r2SCAN predicts that OPdSc3 [Cmcm, orthorhombic] has an interband imaginary permittivity ε″ at 3 eV of 5.6 and an interband imaginary permittivity ε″ at 5 eV of 7.3.

r2SCAN predicts that AlGe2Ru3 [P4/mmm, tetragonal] has a modulus of rigidity (G) of 84.9 GPa, an elastic modulus of 227 GPa, a Poisson's ratio of 0.34, a ρ_calc of 9.79 g cm⁻³, a bulk modulus of 232 GPa and an A^U of 1.4.